DFT results

| Formula | System | Theory | Remark | net Bader charge on the Ga atom [e] | Σq_Bader over the ligands [e] | Outward displacement of the Ga atom [angstrom] | Smallest bond length linking the gallium atom to the surface [angstrom] | Remaining back-bond count of the Ga atom to the surface |
|---|---|---|---|---|---|---|---|---|
| fluorinated β-Ga$_{2}$O$_{3}$(010) with 11.6×10¹⁴ F/cm² | top Ga atom (originally bonded to 3 F and 2 O) carrying 3 Cl (the surface has 3 F fewer), 1.37 nm² cell | r2SCAN+rVV10 | a state may be metastable; the surface is metastable, as it has a lower form | 1.83 | -1.58 | 1.50 | 1.84 | 2 |